| Formula | Symmetry | Theory | Lattice constant a [Å] | Lattice constant b [Å] | Lattice constant c [Å] | Density [g/cm³] | Mean distance to the nearest neighbour [Å] | Shortest distance from Cl to its first shell of neighbours [Å] |
|---|---|---|---|---|---|---|---|---|
| Zn2OCl2 | Fddd, #70 | HSE | 6.645 | 9.987 | 10.53 | 4.140 | 2.172 | 2.438 |